At the r²SCAN+rVV10 level, CsLaSe2 (space group R-3m) shows an energy of formation of -2.1 eV per atom.

At the r²SCAN level, cubic Mn3SnH (space group Pm-3m, #221) shows an energy of formation of -0.1 eV per atom.

According to r²SCAN+rVV10, hexagonal ordered LiSr0.75Ca0.25As (space group P63mc, #186) has an energy of formation of -1.2 eV per atom.

At the HSE level, rhombohedral YAgO2 (space group R-3m, #166) shows an energy of formation of -2.4 eV per atom.

At the GGA-PBEsol level, orthorhombic Au2Cd (space group Immm, #71) shows an energy of formation of -0.1 eV per atom.

At the r²SCAN level, orthorhombic LiTcB4 (space group Immm, #71) shows an energy of formation of -0.3 eV per atom.

According to GGA-PBE, GaAlV2O8 (space group Cm) has an energy of formation of -2.3 eV per atom.

According to r²SCAN+rVV10, triclinic Pr3CBr5 (space group P-1, #2) has an energy of formation of -1.8 eV per atom.

According to r²SCAN+rVV10, orthorhombic RbCu4Se3 (space group Cmcm, #63) has an energy of formation of -0.4 eV per atom.

At the r²SCAN+rVV10 level, NaReO3 (space group Pm-3m) shows an energy of formation of -1.9 eV per atom.

At the r²SCAN+rVV10 level, NiAs-type beryllium telluride shows an energy of formation of 0.1 eV per atom.

At the r²SCAN+rVV10 level, triclinic SbCl2F (space group P-1, #2) shows an energy of formation of -1.6 eV per atom.

According to r²SCAN, orthorhombic Zn2NI (space group Pnma, #62) has an energy of formation of -0.3 eV per atom.

At the r²SCAN level, triclinic BGGSe (space group P1, #1) shows an energy of formation of -1.0 eV per atom.

According to DFT-LDA, cubic NbPdZn2 (space group Fm-3m, #225) has an energy of formation of -0.2 eV per atom.

At the r²SCAN+rVV10 level, triclinic ordered Na2TiSe1.5S1.5 (space group P1, #1) shows an energy of formation of -1.4 eV per atom.